First-principles data

With r2SCAN, we obtain for GdCN2F [#63] a ρ_calc of 5.95 g/cm^3, an energy relative to the most stable decomposition products of 10 meV/atom and a crystal binding energy relative to isolated atoms of 6.24 eV per atom. Calculations on Ni2BiTe [P-6m2] with r2SCAN+rVV10 yield a ρ_calc of 10.22 g/cm^3, an energy relative to the most stable decomposition products of 26 meV/atom, a crystal binding energy relative to isolated atoms of 3.82 eV per atom and a DOS at E_F of 0.62 per eV per atom. Calculations on half-Heusler RuNbSb with r2SCAN yield a ρ_calc of 8.97 g/cm^3, an energy relative to the most stable decomposition products of -215 meV/atom and a crystal binding energy relative to isolated atoms of 5.62 eV per atom. Calculations on MoTa2 [#139] with r2SCAN+rVV10 yield a ρ_calc of 14.94 g/cm^3, an energy relative to the most stable decomposition products of -2 meV/atom, a crystal binding energy relative to isolated atoms of 7.72 eV per atom and a DOS at E_F of 0.91 per eV per atom. With r2SCAN, we obtain for Sn2Ba3 [#127] a ρ_calc of 4.99 g/cm^3, an energy relative to the most stable decomposition products of 94 meV/atom, a crystal binding energy relative to isolated atoms of 3.24 eV per atom and a DOS at E_F of 1.00 per eV per atom. With r2SCAN, we obtain for CoHf2As [#11] a ρ_calc of 11.91 g/cm^3, an energy relative to the most stable decomposition products of 23 meV/atom, a crystal binding energy relative to isolated atoms of 5.84 eV per atom and a DOS at E_F of 0.51 per eV per atom. With r2SCAN, we obtain for Ga4In2O9 [#12] a ρ_calc of 6.17 g/cm^3, an energy relative to the most stable decomposition products of 9 meV/atom and a crystal binding energy relative to isolated atoms of 4.78 eV per atom. Calculations on In4GeSb2Te [I-42m] with r2SCAN+rVV10 yield a ρ_calc of 5.60 g/cm^3, an energy relative to the most stable decomposition products of 6 meV/atom and a crystal binding energy relative to isolated atoms of 3.05 eV per atom. Calculations on CaPdIn4 [Cmcm] with r2SCAN yield a ρ_calc of 7.11 g/cm^3, an energy relative to the most stable decomposition products of 10 meV/atom, a crystal binding energy relative to isolated atoms of 3.16 eV per atom and a DOS at E_F of 0.32 per eV per atom. With r2SCAN, we obtain for Pu2C3-type yttrium sesquicarbide a ρ_calc of 5.07 g/cm^3, an energy relative to the most stable decomposition products of 73 meV/atom, a crystal binding energy relative to isolated atoms of 6.61 eV per atom and a DOS at E_F of 0.24 per eV per atom. In the lab, it shows a density of 5.09 g/cm³ (Pu2C3 type, X-ray density; prepared at 70 kbar, 1300 C, X-ray diffraction). Calculations on Zr4AsTe5 [#12] with r2SCAN+rVV10 yield a ρ_calc of 6.55 g/cm^3, an energy relative to the most stable decomposition products of 23 meV/atom, a crystal binding energy relative to isolated atoms of 5.04 eV per atom and a DOS at E_F of 0.37 per eV per atom. Calculations on Ru3Co5 [#65] with r2SCAN yield a ρ_calc of 10.16 g/cm^3, an energy relative to the most stable decomposition products of 210 meV/atom, a crystal binding energy relative to isolated atoms of 5.11 eV per atom and a DOS at E_F of 1.03 per eV per atom.